DFT results

- trigonal BaMnP2O8 (P-3): r²SCAN+U magnitude of the Mn quadrupole coupling constant 7.68 MHz, highest zero-field quadrupole resonance frequency of the Mn nuclei 2.30 MHz, Vzz(P) -2.15 ×10²¹ V/m², EFG asymmetry (P) 0.00
- hexagonal SnCuHf (P6_3mc): DFT (r2SCAN) magnitude of the Cu quadrupole coupling constant 2.88 MHz, highest zero-field quadrupole resonance frequency of the Cu nuclei 1.44 MHz, Vzz(Sn) 3.76 ×10²¹ V/m², EFG asymmetry (Sn) 0.00
- hexagonal YbCsS2 (P6_3/mmc): r²SCAN+rVV10 magnitude of the S quadrupole coupling constant 3.01 MHz, highest zero-field quadrupole resonance frequency of the S nuclei 1.51 MHz
- trigonal Ga2InNaCl8 (P-3): r²SCAN+rVV10 magnitude of the In quadrupole coupling constant 1.02 MHz, highest zero-field quadrupole resonance frequency of the In nuclei 0.170 MHz, Vzz(Ga) -0.23 ×10²¹ V/m², EFG asymmetry (Ga) 0.00, magnitude of the Ga quadrupole coupling constant 0.943 MHz, highest zero-field quadrupole resonance frequency of the Ga nuclei 0.472 MHz